Computed values

Calculations on the Co1 Ir1 Ru1(100) surface (Imm2, No. 44) (t$_{film}$ = 6.7 Å) with RPBE yield an electronic DOS in a window of about ±0.2 eV centered on the Fermi energy of 1.403 states/eV per atom, an electron spin polarization in an energy window around E$_F$ of -2.52 % and a highest spin moment of any atom of 1.684 Bohr magnetons.
With PBEsol, we obtain for a neutral O vacancy (next to 1 Mg and 3 Zn) in MgZnO2 (P3m1) (32-atom cell, from the pure elements) a defect formation energy of 4.45 eV.
With PET-MAD-S 1.6 (machine-learned potential), we obtain for the Ba1 Cd2 Sb2(10$\bar{1}$1) surface (P$\bar{3}$m1, No. 164) (t$_{film}$ = 7.5 Å) an E$_{surf}$ of 0.34 J/m².
Calculations on the Cd1 Mg1 Se2(11$\bar{2}$0) surface (R3m, No. 160) (t$_{film}$ = 6.4 Å) with WC yield an EA of 3.83 eV.
Calculations on the Li2 Mo1 O6 Zr1(11$\bar{2}$0) surface (R$\bar{3}$, No. 148) (t$_{film}$ = 7.6 Å) with LDA yield an ionization potential (IP) of 7.03 eV.
Calculations on a sheet of NbMo2ReS8 (Pm) (2 layers) with PBE+D3(BJ) yield an energy of cleavage of 0.56 J/m².
Calculations on Ga3V3N8 (P-6) with PBEsol (remark: doubtful) yield an electronic DOS in a window of about ±0.4 eV centered on the Fermi energy of 0.145 states/eV per atom.
With BLYP, we obtain for neutral H at an interstitial site in Ge4 Si3 Sn1 (Amm2, No. 38) (cell size N$_{atoms}$ = 32) a calculated highest occupied to lowest unoccupied eigenvalue gap of 0.000 eV.
With PBEsol, we obtain for the B1 TaC(001) surface (t$_{film}$ = 6.7 Å) an electronic DOS in a window of about ±0.2 eV centered on the Fermi energy of 0.334 states/eV per atom.
With PBEsol, we obtain for the (001) surface of orthorhombic NaO4Cl (Cmcm) (3.6 Å film) an ionization potential (IP) of 7.42 eV.
With rSCAN, we obtain for Sb at the Sn position in Ca1 F6 Sn1 (R$\bar{3}$, No. 148) (1 in every 4 substituted) (remark: doubtful: it includes the strain energy of another functional's geometry) a ΔE$_{sub}$ of 2.17 eV.
Calculations on Al1 Bi1 La1 O6 Sc1 (R3, No. 146) with LDA yield a m$_h$* (harmonic average over directions) of 3.387 m₀, a G$_{Hill}$ of 85.03 GPa, a Hill-averaged Young's modulus of 216.6 GPa, a c$_{11}$ of 303.0 GPa, a c$_{12}$ of 150.6 GPa and a c$_{13}$ of 85.08 GPa.
Calculations on Hf1 Ru2 Zr1 (Fm$\bar{3}$m, No. 225) with WC (remark: doubtful: it includes the strain energy of another functional's geometry) yield an enthalpy of mixing ΔH$_{mix}$ from the Pm$\bar{3}$m end members ZrRu and HfRu of 0.733 meV per atom.
With r2SCAN, we obtain for the Si(111) surface (H-terminated 9.4 Å slab) a centre-to-centre vertical distance between the film's highest and lowest atoms other than hydrogen of 7.008 angstrom and a closest contact distance among atoms other than hydrogen of 2.347 angstrom.
Calculations on neutral antisite Sn on the Fe sublattice in Fe2 Sn1 V1 (Fm$\bar{3}$m, No. 225) (relative to the pure elements, supercell of 32 atoms) with PBEsol (remark: not the ground state) yield a defect formation energy of 3.37 eV.
Calculations on a neutral vacancy on the Ti sublattice in O3-NaTiO$_2$ (relative to the pure elements, supercell of 28 atoms) with PET-OMat-S (machine-learned potential) yield a defect formation energy of 1.01 eV.